Computed values

Mg5S2SeTe2 (I-4m2) by GGA-PBE -> lowest optical-branch frequency at the BZ center (negative for an imaginary mode) 41.06 cm⁻¹, mean clamped-ion dielectric constant 4.886, long-wavelength index of refraction (isotropic average) 2.210